| formula | symmetry | method | vertical energy spacing from the valence band edge to the next band below [eV] |
|---|---|---|---|
| zircon-type ScVO₄ | #141 | a calculation of effective masses (r²SCAN on HSE06's structure, without spin-orbit coupling) | 0.27 |
| monoclinic strontium molybdenum oxide (Sr₇Mo₄O₁₉) | #12 | a calculation of effective masses (r²SCAN on HSE06's structure, without spin-orbit coupling) | 0.11 |
| rhombohedral magnesium molybdenum oxide (Mg₃MoO₆) | #146 | a calculation of effective masses (r²SCAN on HSE06's structure, without spin-orbit coupling) | 0.10 |
| cubic magnesium telluride (MgTe) | #216 | a calculation of effective masses (r²SCAN on HSE06's structure, without spin-orbit coupling) | 0.00 |
| AlNbO4 | Cmmm | a calculation of effective masses (r²SCAN on HSE06's structure, without spin-orbit coupling) | 0.50 |
| cubic ordered Cd₀.₂₅Zn₀.₇₅S | #215 | a calculation of effective masses (r²SCAN on HSE06's structure, without spin-orbit coupling) | 0.00 |
| β-GaAlO₃ | - | a calculation of effective masses (r²SCAN on HSE06's structure, without spin-orbit coupling) | 0.68 |
| tetragonal indium aluminum phosphide (In₂AlP₃) | #119 | a calculation of effective masses (r²SCAN on HSE06's structure, without spin-orbit coupling) | 0.00 |